DFT results

[MACE-MPA-0 (machine-learned potential)] Cd3S2Se (R3m, No. 160): volume = 27.6 Å³ per atom
[MS1] RuLiCs2C6N6 (Fm-3m, No. 225): volume = 19.6 Å³ per atom
[r2SCAN+D3(BJ)] ordered In0.875Al0.125P (Amm2, No. 38): volume = 24.7 Å³ per atom
[HSE] Zr4Mg5 (I4/mmm, No. 139), (110) biaxial strain, ε = -2%: volume = 22.3 Å³ per atom